Simulation summary

- GaLa4Se3 [Pm-3m]: r²SCAN+rVV10 mean Bader basin volume (La) 24.0 Å³, mean Bader basin volume (Ga) 34.8 Å³, mean Bader basin volume (Se) 33.0 Å³